At the transition-state theory on rev-vdW-DF2//r²SCAN+rVV10 level, the etch step Br2(g) → Br (held as an anion, near the surface but with no covalent bond to it) + Br (on its neighbour Si and the site's own Si), with the surface's Si-Si (the named bond) parted (the first reaction of Br2 near the Si-Si back bond of (*Si)2SiBr2; once the site has reacted with 1 Br2) on Si(100)-(2×1), with one Br on each dimer atom (1.18 nm² cell) (remark: r2SCAN+rVV10 missed its lab check on barriers; another bond may react more easily; includes the strain of a crowded layer; one ligand starts as a bridge to another atom) shows a log10 of the rate of passing over the activation barrier in s⁻¹ per available site, gas reactant at 1 Torr, 25 °C of -19.8, a log10 of the rate of passing over the activation barrier in s⁻¹ per available site, gas reactant at 1 Torr, 250 °C of -10.5, a log10 of the rate of passing over the activation barrier in s⁻¹ per available site, gas reactant at 1 Torr, 600 °C of -5.3, a log10 of the rate constant (s⁻¹) from the adsorbed state at 25 °C of -14.3, a log10 of the rate constant (s⁻¹) from the adsorbed state at 250 °C of -3.0 and a log10 of the rate constant (s⁻¹) from the adsorbed state at 600 °C of 3.0.

According to transition-state theory on ωB97M-V//r²SCAN+rVV10, the reaction Hf-O-H* + SiCl4 → Hf-O-SiCl3* + HCl (next cycle's ligand exchange; following O-H* + HfCl4 → O-HfCl3* + HCl and then O-HfCl3* + H2O → O-HfCl2(OH)* + HCl and then O-HfCl2(OH)* + H2O → O-HfCl(OH)2* + HCl and then O-HfCl(OH)2* + H2O → O-Hf(OH)3* + HCl; the grafted Hf is bonded to one O and one OH of the surface) on OH-terminated α-cristobalite SiO2(101), 4.9 single SiOH/nm² (1.63 nm² cell) (remark: r2SCAN+rVV10 missed its lab check on barriers) has a log10 of the gas-surface reaction rate in s⁻¹ per free site at a reactant gas pressure of 1 Torr and 100 °C of 3.0, a log10 of the gas-surface reaction rate in s⁻¹ per free site at a reactant gas pressure of 1 Torr and 200 °C of 2.5, a log10 of the gas-surface reaction rate in s⁻¹ per free site at a reactant gas pressure of 1 Torr and 300 °C of 2.2, a log10 of the gas-surface reaction rate in s⁻¹ per free site at a reactant gas pressure of 1 Torr and 400 °C of 2.1, a log₁₀ of the first-order rate constant for crossing the barrier from an intermediate, in s⁻¹, at 100 °C of -2.2 and a log₁₀ of the first-order rate constant for crossing the barrier from an intermediate, in s⁻¹, at 200 °C of 0.9.

At the transition-state theory on r²SCAN+rVV10 level, the reaction GaCH3(g) + H* → GaH(CH3)* (insertion in a surface bond) at a surface Ge atom next to Si on Si(001)-2×1 with H termination (2.36 nm² cell) (remark: not checked against measurements) shows a log10 of the pseudo-first-order rate constant (s⁻¹) for reaction of a free site with the gas at 1 Torr and 400 °C of 1.7, a log10 of the pseudo-first-order rate constant (s⁻¹) for reaction of a free site with the gas at 1 Torr and 600 °C of 2.1, a log10 of the pseudo-first-order rate constant (s⁻¹) for reaction of a free site with the gas at 1 Torr and 800 °C of 2.3, a log10 of the pseudo-first-order rate constant (s⁻¹) for reaction of a free site with the gas at 1 Torr and 1000 °C of 2.5, a log10 of the rate constant (s⁻¹) for reaction from the adsorbed state at 400 °C of 6.7 and a log10 of the rate constant (s⁻¹) for reaction from the adsorbed state at 600 °C of 7.9.